crystal & space group & system & theory & remark & result \\
\hline
L12 Ag3Mg & Pm-3m & - & PBE & doubtful & DOS near E$_F$ (about ±0.2 eV) 0.297 states/eV per atom \\
CuLi$_3$B$_4$C$_4$ & P2/m, #10 & - & PBEsol0 & doubtful: the step to a band edge, which was taken from another method's bands, may not hold here & calculated smallest valence-to-conduction band gap at the same k-point 1.375 eV \\
Na$_4$PNF$_2$ & P3m1, #156 & at 6 GPa & SevenNet-l3i5 (machine-learned potential) & - & atomic volume 14 A^3/atom \\
Al$_2$GaLuO$_6$ & C2/m, #12 & - & SevenNet-0+D3(BJ) (machine-learned potential) & - & G$_{VRH}$ 76.31 GPa; Hill-averaged Young's modulus 196.1 GPa; Poisson's ratio ν$_H$ in the Hill approximation 0.285; longitudinal sound velocity v$_l$ (polycrystalline) 6.654 km/s; isotropic aggregate V$_S$ 3.650 km/s; elastic-constant Debye temperature T$_D$ 537.7 K \\